Simulation summary

* Ti6Ni7 in R-3m, neutral Ni vacancy (6-fold site), 52-atom cell: HSE06 average DOS within approximately ±0.4 eV of the Fermi level 0.740 states/eV per atom
* LaInAl in Pnma: HSE06 average DOS within approximately ±0.4 eV of the Fermi level 0.557 states/eV per atom
* ordered Hf1.5Ti0.5VTa2C5 in Pm: r2SCAN+SOC average DOS within approximately ±0.4 eV of the Fermi level 0.303 states/eV per atom
* CoAg4Al3 in R3m, V_Ag^{0} defect (site 4 of 4), simulation box of 32 atoms: PBEsol average DOS within approximately ±0.4 eV of the Fermi level 0.451 states/eV per atom, spin polarisation near the Fermi level -13.14 %, total spin moment per cell 2.084 Bohr magnetons, max. atomic spin moment m_s 0.555 Bohr magnetons
* CaAuZnGa2 in Imm2, V_Ga^{0} defect (5-fold site), simulation box of 25 atoms: r2SCAN average DOS within approximately ±0.4 eV of the Fermi level 0.384 states/eV per atom
* Fe5Ni3B4 in Amm2, neutral Fe vacancy (site 4 of 4), 36-atom cell: HSE12s average DOS within approximately ±0.4 eV of the Fermi level 0.241 states/eV per atom, spin polarisation near the Fermi level -13.20 %, total spin moment per cell 46.77 Bohr magnetons, max. atomic spin moment m_s 3.420 Bohr magnetons
* MoAl5 in P6_322, Sb_Al defect (site 1 of 3), substituted fraction x = 1/30: HSE06 average DOS within approximately ±0.4 eV of the Fermi level 0.184 states/eV per atom
* Y2Sc2BBr5 in C2/m, Sc_Y^{0} defect, simulation box of 30 atoms: PBEsol average DOS within approximately ±0.4 eV of the Fermi level 0.402 states/eV per atom